Simulation summary

When In2GaAlN2P2 (P1) is calculated with DFT-PBEsol (remark: doubtful: it relaxed to a cell whose proportions differ from the given one's by over 8%), the formation energy is -0.23 eV/atom.